First-principles data

PdTl2Cl6 (space group Fm-3m)
functional: r2SCAN
CBM effective mass: 0.64 m₀